Computed values

Within DFT-r2SCAN, Zr2CoGa8 (P4/mmm) is found to have a reflectance (450 nm) of 51 %, a reflectance (550 nm) of 56 %, a reflectance (633 nm) of 54 % and a reflectance (650 nm) of 54 %. HfZn2Sn (P4/mmm) was studied in DFT-r2SCAN, where its reflectance (450 nm) equals 56 %, its reflectance (550 nm) equals 57 %, its reflectance (633 nm) equals 52 % and its reflectance (650 nm) equals 52 %.